Pca2₁ ZrO<sub>2</sub> with 3.12% Sr on cation sites, compensated by vacancies on 1.56% of O sites, (001) film at -1% biaxial strain, one quasi-random Zr31SrO63 cell by r²SCAN+rVV10 -> effective coordination number of Sr 6.3, average first-shell bond length of Sr 2.435 Å, effective coordination number of Zr 6.7, average first-shell bond length of Zr 2.136 Å, effective coordination number of O 3.4, average first-shell bond length of O 2.136 Å
perovskite SrTiO<sub>3</sub> with 3 Sr replaced by Ba in a supercell of 4 formula units, lowest arrangement found, (110) film clamped to the lattice of SrRuO3, space group Pmm2 by r²SCAN+rVV10 (remark: not checked against measurements; for one orientation of the dopants) -> effective coordination number of Sr 11.7, greatest distance of any Sr atom from its ideal site 0.12 Å, average bond length d<sub>av</sub> of Ti 1.951 Å, minimum bond length around Ti 1.873 Å, effective coordination number of Ti 5.6, greatest distance of any Ti atom from its ideal site 0.15 Å
Pca2₁ HfO<sub>2</sub> with 3.12% Sr on cation sites, compensated by vacancies on 1.56% of O sites, clamped to the polar phase's (111) plane at -2% biaxial strain, in its own lowest orientation, one quasi-random Hf31SrO63 cell by r²SCAN+rVV10 -> effective coordination number of Sr 6.2, average first-shell bond length of Sr 2.420 Å, effective coordination number of Hf 6.7, average first-shell bond length of Hf 2.114 Å, effective coordination number of O 3.4, average first-shell bond length of O 2.115 Å
Pca2₁ ZrO<sub>2</sub> with 6.25% Sr on cation sites, compensated by vacancies on 3.12% of O sites, stress-free, one quasi-random Zr30Sr2O62 cell by r²SCAN+rVV10 -> effective coordination number of Sr 6.2, average first-shell bond length of Sr 2.455 Å, effective coordination number of Zr 6.5, average first-shell bond length of Zr 2.139 Å, effective coordination number of O 3.3, average first-shell bond length of O 2.142 Å
perovskite SrTiO<sub>3</sub> with 1 Sr replaced by Ba in a supercell of 4 formula units, (001) film at -2% biaxial strain, space group Cmm2 by r²SCAN+rVV10 (remark: not checked against measurements; for one orientation of the dopants; its symmetry isn't settled) -> effective coordination number of Sr 11.7, greatest distance of any Sr atom from its ideal site 0.14 Å, average bond length d<sub>av</sub> of Ti 1.927 Å, minimum bond length around Ti 1.839 Å, effective coordination number of Ti 5.6, greatest distance of any Ti atom from its ideal site 0.18 Å
polar orthorhombic (Pca21) HfO2 with Sr on 6.25% of the cation sites and compensating vacancies on 3.12% of the O sites, (001) film at 0% biaxial strain, one quasi-random Hf30Sr2O62 cell by r²SCAN+rVV10 -> effective coordination number of Sr 6.1, average first-shell bond length of Sr 2.447 Å, effective coordination number of Hf 6.5, average first-shell bond length of Hf 2.124 Å, effective coordination number of O 3.3, average first-shell bond length of O 2.127 Å
perovskite SrZrO<sub>3</sub> with 2 Sr replaced by Ca in a supercell of 8 formula units, one quasi-random cell, stress-free, space group P21/m by r²SCAN+rVV10 (remark: not checked against measurements) -> effective coordination number of Sr 7.5, greatest distance of any Sr atom from its ideal site 0.23 Å, average bond length d<sub>av</sub> of Zr 2.098 Å, minimum bond length around Zr 2.076 Å, effective coordination number of Zr 6, greatest distance of any Zr atom from its ideal site 0.04 Å
Pca2₁ ZrO<sub>2</sub> with 9.38% Sr on cation sites, compensated by vacancies on 4.69% of O sites, stress-free, one quasi-random Zr29Sr3O61 cell by r²SCAN+rVV10 -> effective coordination number of Sr 6.8, average first-shell bond length of Sr 2.473 Å, effective coordination number of Zr 6.3, average first-shell bond length of Zr 2.133 Å, effective coordination number of O 3.2, average first-shell bond length of O 2.142 Å
P21/c monoclinic phase of Hf<sub>0.75</sub>Zr<sub>0.25</sub>O<sub>2</sub> with Sr dopants at 3.12% of cation sites and charge-neutralizing O vacancies at 1.56% of sites, stress-free, one quasi-random Hf23Zr8SrO63 cell by r²SCAN+rVV10 -> effective coordination number of Sr 5.7, average first-shell bond length of Sr 2.391 Å, effective coordination number of Hf 6.7, average first-shell bond length of Hf 2.125 Å, effective coordination number of Zr 6.6, average first-shell bond length of Zr 2.136 Å
monoclinic (P21/c) Hf0.5Zr0.5O2 with Sr on 6.25% of the cation sites and compensating vacancies on 3.12% of the O sites, clamped to the polar phase's (111) plane at 0% biaxial strain, in its own lowest orientation, one quasi-random Hf15Zr15Sr2O62 cell by r²SCAN+rVV10 (remark: the monoclinic phase is strongly distorted) -> effective coordination number of Sr 6.0, average first-shell bond length of Sr 2.430 Å, effective coordination number of Hf 6.1, average first-shell bond length of Hf 2.108 Å, effective coordination number of Zr 6.1, average first-shell bond length of Zr 2.129 Å
perovskite SrTiO<sub>3</sub> with 2 Y substituting for Sr and 1 Sr vacancy per 4 formula units, lowest arrangement found, stress-free, space group Pm by r²SCAN+rVV10 (remark: not checked against measurements) -> effective coordination number of Sr 8.7, greatest distance of any Sr atom from its ideal site 0.10 Å, average bond length d<sub>av</sub> of Ti 1.939 Å, minimum bond length around Ti 1.809 Å, effective coordination number of Ti 5.5, greatest distance of any Ti atom from its ideal site 0.17 Å
Sr-doped tetragonal (P42/nmc) ZrO<sub>2</sub> with Sr on 6.25% of cation sites and compensating vacancies on 3.12% of O sites, clamped to the polar phase's (001) plane at -2% biaxial strain, in its own lowest orientation, one quasi-random Zr30Sr2O62 cell by r²SCAN+rVV10 -> effective coordination number of Sr 7.8, average first-shell bond length of Sr 2.444 Å, effective coordination number of Zr 6.8, average first-shell bond length of Zr 2.146 Å, effective coordination number of O 3.4, average first-shell bond length of O 2.155 Å
Ruddlesden-Popper Sr3Ti2O7 with 4 Pb for Sr in 2 formula units, lowest arrangement found, stress-free, space group C2/m by r²SCAN+rVV10 (remark: not checked against measurements; functionals give different space groups) -> effective coordination number of Sr 11.8, greatest distance of any Sr atom from its ideal site 0.00 Å, average bond length d<sub>av</sub> of Ti 1.929 Å, minimum bond length around Ti 1.802 Å, effective coordination number of Ti 5.3, greatest distance of any Ti atom from its ideal site 0.08 Å
Sr-doped tetragonal (P42/nmc) Hf<sub>0.5</sub>Zr<sub>0.5</sub>O<sub>2</sub> with Sr on 3.12% of cation sites and compensating vacancies on 1.56% of O sites, clamped to the polar phase's (111) plane at -2% biaxial strain, in its own lowest orientation, one quasi-random Zr16Hf15SrO63 cell by r²SCAN+rVV10 (remark: the tetragonal cell is distorted, and is tetragonal only on average) -> effective coordination number of Sr 6.8, average first-shell bond length of Sr 2.443 Å, effective coordination number of Hf 6.7, average first-shell bond length of Hf 2.124 Å, effective coordination number of Zr 6.6, average first-shell bond length of Zr 2.142 Å
perovskite SrTiO<sub>3</sub> with 1 Sr replaced by Cd in a supercell of 4 formula units, stress-free, space group Cm by r²SCAN+rVV10 (remark: not checked against measurements) -> effective coordination number of Sr 10.2, greatest distance of any Sr atom from its ideal site 0.10 Å, average bond length d<sub>av</sub> of Ti 1.955 Å, minimum bond length around Ti 1.900 Å, effective coordination number of Ti 5.9, greatest distance of any Ti atom from its ideal site 0.08 Å
Pca2₁ HfO<sub>2</sub> with 6.25% Sr on cation sites, compensated by vacancies on 3.12% of O sites, stress-free, one quasi-random Hf30Sr2O62 cell by r²SCAN+rVV10 -> effective coordination number of Sr 6.1, average first-shell bond length of Sr 2.447 Å, effective coordination number of Hf 6.5, average first-shell bond length of Hf 2.124 Å, effective coordination number of O 3.3, average first-shell bond length of O 2.127 Å